DFT results

* gas-phase dissociative ionization e⁻ + Ir(Me-amd) → Ir⁺ + Me-amd + 2 e⁻, Me-amd: N,N'-dimethylacetamidinato: r²SCAN-D4//ωB97X-D3(BJ) (remark: not checked against measurements; includes a large, rough spin-orbit shift; a ground state's spin is unsure) 0 K thermochemical threshold energy 11.86 eV
* dissociative electron attachment to gas-phase CrO2Br2 yielding O⁻ and CrOBr2: B2GP-PLYP-D3(BJ)//ωB97X-D3(BJ) (remark: not checked against measurements; the double hybrid and the other functionals disagree; spin-contaminated) 0 K thermochemical threshold energy 4.68 eV
* clean (110) surface of molybdenum, reaction [S]* + Mo(CO)6 → [S]Mo(CO)5* + CO at a full inhibitor layer of hexanethiol (bound by HexSH → C6H13* + S* + ½ H2; 2.6 per nm²), 1.54 nm² supercell, gas pressure 10 Pa: transition-state theory on r²SCAN+rVV10 (remark: not checked against measurements; an unconfirmed saddle; with estimated vibrations) log10 A (s⁻¹), reaction from the adsorbed state, 250 °C 10.4, base-10 logarithm of the unimolecular rate constant from the adsorbed state in s⁻¹ at 250 °C 1.3
* 2-atom Pt nanocluster on the hydroxylated α-Al2O3(0001) surface carrying 15.3 bridging OH per nm², putative global minimum, unreacted with the surface: r²SCAN+rVV10 (remark: this method missed its lab check) binding energy per atom relative to isolated adatoms (positive = bound) 0.91 eV, ΔE for detaching one adatom to infinite separation on the surface 1.81 eV, energy per atom above the bulk-metal reference 3.22 eV, cluster binding energy per atom with respect to atoms in vacuum (> 0 if bound) 2.89 eV
* reactant complex of the gas-phase reaction Si(CH3)3(N(CH3)2) + cyclo[OSiH2OSiH2OSiH2OSiH2] → Si(CH3)3(OSiH2OSiH2OSiH2OSiH2N(CH3)2), singlet; second reactant: a molecular model of a siloxane ring of four Si; surface modeled: silica: ωB97M-V//ωB97X-D3(BJ) (remark: not checked against measurements) H − H(separated reactants) at 298 K -22.3 kJ mol⁻¹
* gas-phase reaction MoCp2H2 + NH3 → MoCpH2(NH2) + CpH: transition-state theory on ωB97M(2)//PBE0-D3(BJ) (remark: not checked against measurements; the saddle lies below the separated products; a ground state's spin is unsure; the barrier from the reactants' complex may be much higher) log10 k_eff (s⁻¹) per molecule at 100 Pa co-reactant pressure and 200 °C -21.9, log10 k_eff (s⁻¹) per molecule at 100 Pa co-reactant pressure and 300 °C -17.6, log10 k_eff (s⁻¹) per molecule at 100 Pa co-reactant pressure and 400 °C -14.6
* clean (110) surface of tungsten, reaction AlEt3 → AlEt2* + Et* (AlEt3 = triethylaluminium) at a full inhibitor layer of (dimethylamino)trimethylsilane (bound by SiMe3(NMe2) → SiC5H14N* + ½ H2; 2.0 per nm²), less one molecule per cell,, 1.48 nm² supercell, gas pressure 10 Pa: transition-state theory on rev-vdW-DF2//r²SCAN+rVV10 (remark: not checked against measurements; the product can fall back, so it assumes a further step that takes 1 s; with estimated vibrations) log10 of the net rate per site in s⁻¹ at 150 °C, ignoring competing reactions -0.1, log10 of the net rate per site in s⁻¹ at 250 °C, ignoring competing reactions 0.1, log10 of the net rate per site in s⁻¹ at 350 °C, ignoring competing reactions 0.2
* gas-phase dissociative ionization e⁻ + CuCl(SMe2) → Cu(SMe2)⁺ + Cl + 2 e⁻: PBE0-D3(BJ)//ωB97X-D3(BJ) (remark: not checked against measurements) 0 K thermochemical threshold energy 10.55 eV
* a-InGaO (In:Ga = 2:1), O atom (neighbours In at 2.08 Å (which has 4 O), In at 2.09 Å (6 O), Ga at 2.21 Å (6 O), In at 2.60 Å (7 O); 3.53 Å from the defect) at an O vacancy (charge +1; the missing O was bonded to 2 In and 2 Ga; nearest metals In at 1.8 Å, Ga at 2.0 Å, In at 2.3 Å, Ga at 2.8 Å and Ga at 3.4 Å): HSE06 on r²SCAN geometries (remark: not checked against measurements; a learned potential made the glass; it may ionize in a larger cell; this form is never the stable one in HSE06) ¹⁷O isotropic hyperfine coupling constant -19.0 MHz, principal ¹⁷O hyperfine coupling constant of smallest magnitude -10.5 MHz, ¹⁷O hyperfine principal value (intermediate in magnitude) -10.8 MHz, largest-magnitude principal value of the ¹⁷O hyperfine tensor -35.9 MHz
* SiI3 adsorbed on Si-terminated TiSi(210) (axes b < c < a): RPBE//rev-vdW-DF2 (remark: the same calculation in rev-vdW-DF2 missed its lab check; an adsorbate has partly split; some starts fell apart, so it may be short-lived) formation energy E_f with respect to gaseous HI, SiH4 and H2 -2.59 eV
* amorphous In-Ga-Zn oxide (In:Ga:Zn = 1:3:2), Ga atom (bonded to 4 O; to 6 O without the defect; 2.21 Å from the defect) at an O vacancy holding one H (charge -1; as H on metal; the missing O was bonded to 2 In, 1 Ga and 1 Zn; nearest metals In at 2.0 Å, In at 2.2 Å, Ga at 2.2 Å, Zn at 2.3 Å and Ga at 3.5 Å): LAK on r²SCAN geometries (remark: such values missed their lab check; a learned potential made the glass; metals trap two of the electrons, and in HSE06 such forms are almost never as stable as charge +1) C_Q(⁷¹Ga) 31.5 MHz
* CH3NH2* dissociation into CH3* + NH2* on the nitrogen-terminated (10-11) surface of ε-TaN: harmonic transition-state theory on RPBE//rev-vdW-DF2 base-10 logarithm of the forward reaction rate constant in s⁻¹ at 200 °C -5.7, base-10 logarithm of the forward reaction rate constant in s⁻¹ at 300 °C -2.5, base-10 logarithm of the forward reaction rate constant in s⁻¹ at 400 °C -0.2, log10(k_rev/s⁻¹) at 300 °C, per site at unit coverages -15.1, base-10 logarithm of the reactive sticking coefficient at 300 °C -8.7
* 4H hexagonal PbZrO3, stress-free: PBEsol (remark: not checked against measurements; the 4H hexagonal cell's phonons weren't tested) excess energy over the perovskite form 381.7 meV per formula unit
* pre-reaction complex of the gas-phase silylation NiCl2 + SiH4 → Ni(SiH3)Cl + HCl, in the S = 1 spin state: PBE0-D3(BJ)//ωB97X-D3(BJ) (remark: not checked against measurements) H − H(separated reactants) at 298 K -30.1 kJ mol⁻¹
* pristine iridium (111) substrate, O atom (bonded to H and C) of intact adsorbed HCOOH, adsorption density 0.98 nm⁻²: PBEsol ΔSCF on r²SCAN+rVV10 geometries oxygen 1s electron binding energy below the Fermi level after calibration against a single experimental peak 533.14 eV
* a-InGaO (In:Ga = 3:1), In atom (bonded to 6 O; 2.56 Å from the defect) at an O vacancy (charge +2; the missing O was bonded to 4 In and 1 Ga; nearest metals Ga at 2.2 Å, In at 2.2 Å, In at 2.4 Å, In at 2.5 Å and In at 2.6 Å): HSE06 on r²SCAN geometries (remark: such values missed their lab check, which had only other elements; a learned potential made the glass; includes a lasting rearrangement of the glass) nuclear quadrupole interaction constant C_Q(¹¹⁵In) -217 MHz